Computed values

HSE06 on r²SCAN geometries gives AlAs (F-43m) with Be on 6.25% of the Al sites (1.4×10²¹ cm⁻³) (periodic array of neutral dopants, at the undoped r2SCAN lattice, no spin-orbit coupling) (remark: not checked against measurements) a rigid-band E_V − E_F of the undoped host at the same hole density of 0.238 eV and a D(E_F) for rigid bands of the pure host at matched hole density of 8.6e+21 per eV per cm³.